{"formula": "Nb4Pb3", "sg": "No. 139", "xc": "PET-OMat-S (machine-learned potential)", "B_0 [GPa]": 68}
{"formula": "C2H8FN4O4P", "sg": "No. 9", "case": "-1% axial strain in the [001] direction", "xc": "r²SCAN+rVV10", "theoretical E_g^dir [eV]": 5.555}
{"formula": "CuCoSnSe4", "sg": "Imma", "case": "+2% biaxial strain in the (001) plane", "xc": "PET-OMAD-S (machine-learned potential)", "E_strained − E_unstrained [meV per atom]": 5.233, "⟨σ_∥⟩ (tension positive) [GPa]": 2.010}
{"formula": "IrRuO3", "sg": "No. 221", "xc": "PBEsol", "remark": "doubtful: two programs disagree under PBEsol", "optical reflectivity at a wavelength of 589 nm [%]": 78.31, "589 nm refractive index": 0.780, "imaginary refractive index (589 nm)": 3.349}
{"formula": "Pb4CdS3Se2", "sg": "No. 160", "xc": "SevenNet-l3i5 (machine-learned potential)", "C44 [GPa]": 25.58, "isotropic Poisson ratio (VRH)": 0.319, "longitudinal sound velocity v_l (polycrystalline) [km/s]": 3.104, "shear sound speed (polycrystalline) [km/s]": 1.599, "Debye temperature Θ_D from the average sound velocity [K]": 177.9}
{"formula": "Y2RuZnC", "sg": "No. 123", "xc": "optPBE-vdW", "ΔE_f [eV atom⁻¹]": -0.5}
{"formula": "V11Mo", "sg": "Immm", "xc": "r2SCAN", "atomic volume [Å³/atom]": 13}
{"formula": "Ge4SO7", "sg": "R3", "xc": "r2SCAN", "remark": "doubtful: it includes the strain energy of another functional's geometry", "ΔE_f [eV atom⁻¹]": -1.2}